Simulation summary

## MgSiₓGe₁₋ₓN₂ (x = 0.375) (space group Pna2₁), random substitutional alloy
r2SCAN results
mixing energy: 6.5 meV atom⁻¹
enthalpic interaction parameter: 0.111 eV per shared site
crystal density: 3.98 g cm⁻³
deviation from Vegard's law, (V − V_Vegard)/V_Vegard: 0.0 %

## Ti0.75Ta2.25AlC2 (space group P63/mmc), random alloy
r2SCAN results
mixing energy: -20.8 meV atom⁻¹
enthalpic interaction parameter: -0.222 eV per shared site
crystal density: 10.46 g cm⁻³
deviation from Vegard's law, (V − V_Vegard)/V_Vegard: 0.0 %

## GdₓBi₁₋ₓVO₄ (x = 0.5) (space group I4₁/amd), random substitutional alloy
r2SCAN results
mixing energy: 1.3 meV atom⁻¹
enthalpic interaction parameter: 0.032 eV per shared site
spin magnetisation per atom: 0.00 μB per atom
crystal density: 5.88 g cm⁻³
deviation from Vegard's law, (V − V_Vegard)/V_Vegard: 0.0 %

## Ge0.233Y0.767Te (space group Imm2), random alloy
r2SCAN+rVV10 results
remark: The cell didn't keep the structure that is given, since its atoms moved up to 2.2 Å from their sites and it was strained by 7%, so its values are those of a distorted form
mixing energy: -121.8 meV atom⁻¹
enthalpic interaction parameter: -1.362 eV per shared site
crystal density: 5.72 g cm⁻³
deviation from Vegard's law, (V − V_Vegard)/V_Vegard: 10.0 %

## CuScₓGa₁₋ₓO₂ (x = 0.9) (space group R3̄m), random substitutional alloy
r2SCAN results
mixing energy: 9.5 meV atom⁻¹
enthalpic interaction parameter: 0.422 eV per shared site
crystal density: 4.74 g cm⁻³
deviation from Vegard's law, (V − V_Vegard)/V_Vegard: 0.1 %

## Zr₂.₅Sc₂.₅Si₃ (space group P6₃/mcm), random substitutional alloy
r2SCAN results
mixing energy: 12.5 meV atom⁻¹
enthalpic interaction parameter: 0.080 eV per shared site
crystal density: 4.54 g cm⁻³
deviation from Vegard's law, (V − V_Vegard)/V_Vegard: -0.4 %

## ZnGeAsP (space group I-42d), random alloy
r2SCAN results
mixing energy: 5.8 meV atom⁻¹
enthalpic interaction parameter: 0.047 eV per shared site
crystal density: 4.78 g cm⁻³
deviation from Vegard's law, (V − V_Vegard)/V_Vegard: -0.1 %

## Sr0.7Ba2.3V2O8 (space group R-3m), random alloy
r2SCAN results
mixing energy: 6.0 meV atom⁻¹
enthalpic interaction parameter: 0.145 eV per shared site
crystal density: 5.01 g cm⁻³
deviation from Vegard's law, (V − V_Vegard)/V_Vegard: 0.2 %

## Sc₁.₅Zr₁.₅Fe₂Si₃ (space group Cmcm), random substitutional alloy
r2SCAN results
mixing energy: 8.7 meV atom⁻¹
enthalpic interaction parameter: 0.093 eV per shared site
crystal density: 5.19 g cm⁻³
deviation from Vegard's law, (V − V_Vegard)/V_Vegard: 0.0 %

## (GdₓY₁₋ₓ)₂BiO₂ (x = 0.25) (space group I4/mmm), random substitutional alloy
r2SCAN results
mixing energy: -0.3 meV atom⁻¹
enthalpic interaction parameter: -0.004 eV per shared site
crystal density: 7.38 g cm⁻³
deviation from Vegard's law, (V − V_Vegard)/V_Vegard: 0.2 %

## NbₓGd₁₋ₓB₂ (x = 0.25) (space group P6/mmm), random substitutional alloy
r2SCAN results
mixing energy: -5.8 meV atom⁻¹
enthalpic interaction parameter: -0.093 eV per shared site
spin magnetisation per atom: 1.80 μB per atom
crystal density: 7.83 g cm⁻³
deviation from Vegard's law, (V − V_Vegard)/V_Vegard: -0.7 %

## TiₓSn₁₋ₓS₂ (x = 0.75) (space group Fd3̄m), random substitutional alloy
r2SCAN results
mixing energy: 36.1 meV atom⁻¹
enthalpic interaction parameter: 0.578 eV per shared site
crystal density: 3.44 g cm⁻³
deviation from Vegard's law, (V − V_Vegard)/V_Vegard: 1.1 %

## Bi₂O₂Te₀.₈₇₅Se₀.₁₂₅ (space group I4/mmm), random substitutional alloy
r2SCAN results
mixing energy: 2.0 meV atom⁻¹
enthalpic interaction parameter: 0.093 eV per shared site
crystal density: 9.37 g cm⁻³
deviation from Vegard's law, (V − V_Vegard)/V_Vegard: 0.6 %

## Ba₃NbAsO₈ (space group R3̄m), random substitutional alloy
r2SCAN results
mixing energy: 2.4 meV atom⁻¹
enthalpic interaction parameter: 0.062 eV per shared site
crystal density: 5.45 g cm⁻³
deviation from Vegard's law, (V − V_Vegard)/V_Vegard: -0.1 %

## HfₓY₁₋ₓIrGe (x = 0.75) (space group Pnma), random substitutional alloy
r2SCAN results
mixing energy: 17.3 meV atom⁻¹
enthalpic interaction parameter: 0.277 eV per shared site
crystal density: 13.75 g cm⁻³
deviation from Vegard's law, (V − V_Vegard)/V_Vegard: -0.2 %

## Ag₃As₀.₂₅P₀.₇₅O₄ (space group P4̄3n), random substitutional alloy
r2SCAN results
remark: The cell didn't keep the structure that is given, since the atoms of one kind of site moved 0.28 Å together, so its values are those of a distorted form
mixing energy: -1.4 meV atom⁻¹
enthalpic interaction parameter: -0.058 eV per shared site
crystal density: 6.43 g cm⁻³
deviation from Vegard's law, (V − V_Vegard)/V_Vegard: 0.2 %

## Ta₂V₀.₀₈₃Mg₀.₉₁₇O₆ (space group P4₂/mnm), random substitutional alloy
r2SCAN+U results
mixing energy: 0.1 meV atom⁻¹
enthalpic interaction parameter: 0.011 eV per shared site
spin magnetisation per atom: 0.03 μB per atom
crystal density: 7.83 g cm⁻³
deviation from Vegard's law, (V − V_Vegard)/V_Vegard: 0.0 %

## Ba₃V₀.₅Nb₁.₅O₈ (space group R3̄m), random substitutional alloy
r2SCAN results
mixing energy: 1.6 meV atom⁻¹
enthalpic interaction parameter: 0.055 eV per shared site
crystal density: 5.29 g cm⁻³
deviation from Vegard's law, (V − V_Vegard)/V_Vegard: -0.1 %

## GdₓY₁₋ₓVO₄ (x = 0.75) (space group I4₁/amd), random substitutional alloy
r2SCAN results
mixing energy: 0.4 meV atom⁻¹
enthalpic interaction parameter: 0.014 eV per shared site
spin magnetisation per atom: 0.00 μB per atom
crystal density: 5.18 g cm⁻³
deviation from Vegard's law, (V − V_Vegard)/V_Vegard: 0.0 %

## (NiₓRh₁₋ₓ)₂Ge (x = 0.25) (space group Pnma), random substitutional alloy
r2SCAN results
mixing energy: 0.6 meV atom⁻¹
enthalpic interaction parameter: 0.004 eV per shared site
crystal density: 10.58 g cm⁻³
deviation from Vegard's law, (V − V_Vegard)/V_Vegard: 0.9 %

## CoRhMnSn (space group Fm3̄m), random substitutional alloy
r2SCAN results
mixing energy: -3.9 meV atom⁻¹
enthalpic interaction parameter: -0.031 eV per shared site
spin magnetisation per atom: 1.29 μB per atom
crystal density: 9.69 g cm⁻³
deviation from Vegard's law, (V − V_Vegard)/V_Vegard: 1.2 %

## MgₓMn₁₋ₓTe (x = 0.75) (space group P6₃mc), random substitutional alloy
r2SCAN+rVV10 results
mixing energy: 4.9 meV atom⁻¹
enthalpic interaction parameter: 0.052 eV per shared site
crystal density: 4.03 g cm⁻³
deviation from Vegard's law, (V − V_Vegard)/V_Vegard: 0.2 %

## MoIr₁₋ₓRhₓ (x = 0.267) (space group Pmma), random substitutional alloy
r2SCAN results
mixing energy: -2.8 meV atom⁻¹
enthalpic interaction parameter: -0.029 eV per shared site
crystal density: 14.97 g cm⁻³
deviation from Vegard's law, (V − V_Vegard)/V_Vegard: 0.0 %

## Zr0.75Sc0.25Ge2 (space group Cmcm), random alloy
r2SCAN results
mixing energy: -11.9 meV atom⁻¹
enthalpic interaction parameter: -0.191 eV per shared site
crystal density: 6.82 g cm⁻³
deviation from Vegard's law, (V − V_Vegard)/V_Vegard: -0.3 %